Compound  Space group  Case  Theory  Result
Mn3FeCo4Sb2(001)  I4/mmm, tetragonal  slab: large  r²SCAN  adsorption energy of OH calculated with the r²SCAN functional 0.03 eV; adsorption energy of H2O calculated with the r²SCAN functional -0.55 eV; r2SCAN adsorption energy difference (OH minus H2O) 0.59 eV
GdGe39AsTe7Se32  P1, triclinic  -  r²SCAN  atomic volume 25 Å3/atom
Nd6O7Se2(01-13)  P-3m1, trigonal  -  RPBE  adsorption energy of atomic carbon at the GGA-RPBE level 4.15 eV
NaLiNi3Ga5  P4/nmm, tetragonal  -  r2SCAN+rVV10  atomic volume 14 Å3/atom